Calculated properties

NbNBr (Pmmn, No. 59) was studied in r2SCAN+D3, where its density equals 5.37 g/cm3, its decomposition energy ΔE_d (compound minus competing phases) equals 37 meV per atom and its D(E_F) equals 0.23 per eV per atom.

Within DFT-r2SCAN, Sr2FePtO6 (R-3, No. 148) is found to have an average volume per atom of 12.1 Å3/atom.